crystal, symmetry, system, functional, remark, result, experiment
ordered Cd0.5Zn0.5O, R-3m, on the lattice of MgZnO2, HSE06, -, calculated direct band gap 2.247 eV, -
CuCdB4H16, Cmm2, -, GGA-PBEsol, -, ΔHf 0.07 eV/atom, -
Sr2ZrHfO6, P4mm, -, GGA-PBE, -, ΔHf -3.27 eV/atom, -
Ga5P3As2, R3m, -, vdW-DF-C09, -, ΔHf -0.35 eV/atom, -
BN, F-43m, +1% biaxial strain in the (001) plane, HSE06@PBE, -, calculated bandgap 5.59 eV, "unstrained BN (cubic (c-BN), F-43m): band gap 6.35 eV"
Rb2GeSe3, C2/m, -0.8% uniaxial strain along [001], LDA, -, direction-averaged hole mass mh (harmonic mean) 1.371 mₑ, -
rhombohedral MoS2, -, +2.25% biaxial strain in the (0001) plane, LDA, -, lowest q = 0 optical phonon frequency ν_opt (minus sign if imaginary) 288.2 cm^-1, -
ordered K0.5Rb0.5MnF3, Fm-3m, +0.75% biaxial strain in the (001) plane, GGA-PBEsol, -, net magnetization 0.00 μB/atom, -
AlBNP, P-6m2, +4.5% shear strain between [1-100] and [11-20], PBE+D2, -, calculated bandgap 0.55 eV, -
Sb2Se2Te, -, "ultrathin sheet, +1.5% biaxial strain in its plane", revPBE+SOC, doubtful, VBM depth below vacuum 5.36 eV, -
PbMg3S4, Pm-3m, -, GGA-PBE, -, atomic volume 20.7 Å3/atom, -
hcp Mg, P63/mmc, -3.6% biaxial strain in the (11-20) plane, rVV10, -, calculated bandgap 0.00 eV, "unstrained Mg (hex, P63/mmc): band gap 0 eV (a metal, no gap)"
SrCaZrMnO6, Pmmm, -, CHGNet 0.3.0 (machine-learned potential), -, atomic volume 12.9 Å3/atom, -
Al2Cu2Pd2Au3, P3m1, -, GGA-PBEsol, -, density of states N(E) averaged over approximately EF ± 0.2 eV 0.344 states/eV per atom, -
ordered In0.75Al0.25Sb0.75As0.25, Pm, +1.2% uniaxial strain along [010], GGA-PBE, -, atomic volume 33.1 Å3/atom, -
NiCoSi4, R-3m, +1.5% uniaxial strain along [0001], GGA-PBEsol, -, density of states N(E) averaged over approximately EF ± 0.2 eV 0.184 states/eV per atom; strain energy 2.279 meV/atom, -